Formula & Space group & Method & Optical index n & Refractive index anisotropy (Δn) \\
\hline
RaCaPb2F8 & P4/mmm & r2SCAN, of the electrons alone, at long wavelengths & 1.653 & 0.029 \\
monoclinic NbMoO$_{6}$H & Pc & r2SCAN, of the electrons alone, at long wavelengths & 2.216 & 0.163 \\
tetragonal AgTlTe & P4/nmm & r2SCAN, of the electrons alone, at long wavelengths & 3.565 & 0.522 \\
orthorhombic perovskite TmLaO$_{3}$ & - & r2SCAN, of the electrons alone, at long wavelengths & 2.064 & 0.055 \\
trigonal Mg$_{3}$Sb$_{2}$ & - & r2SCAN, of the electrons alone, at long wavelengths & 3.360 & 0.210 \\
monoclinic TiPdCa$_{2}$O$_{6}$ & P2$_{1}$/m & r2SCAN, of the electrons alone, at long wavelengths & 2.851 & 0.217 \\
C2HN3 & Cc & r2SCAN, of the electrons alone, at long wavelengths & 2.193 & 0.026 \\
monoclinic Ti$_{3}$Ca$_{4}$GeO$_{12}$ & P2$_{1}$/c & r2SCAN, of the electrons alone, at long wavelengths & 2.274 & 0.015 \\
FeAs2P2 & C2221 & r2SCAN, of the electrons alone & 4.728 & 0.342 \\
tetragonal W$_{7}$Ba$_{5}$Na$_{4}$O$_{28}$ & P$\bar{4}$ & r2SCAN, of the electrons alone, at long wavelengths & 1.751 & 0.013 \\
monoclinic VAlBPO$_{8}$ & P2 & r2SCAN, of the electrons alone, at long wavelengths & 1.642 & 0.065 \\
orthorhombic Ti$_{2}$Ga$_{5}$NaO$_{12}$ & Pbam & r2SCAN, of the electrons alone, at long wavelengths & 2.019 & 0.197 \\